Calculated properties

compound	case	method	remark	oxygen-17 quadrupolar coupling C_Q [MHz]	η (EFG)
amorphous InGaZnO₄ cooled from the melt at 3 K/ps	O atom (bonded to 1 In, 1 Ga and 1 Zn; 3.96 Å from the defect) at interstitial H (charge -1; as H on metal; nearest metals Zn at 1.8 Å, Zn at 2.0 Å, Ga at 2.0 Å, Ga at 2.8 Å and Zn at 3.1 Å)	r2SCAN meta-GGA	such values missed their lab check; a learned potential made the glass; usually not the lowest form at this charge	4.59	0.54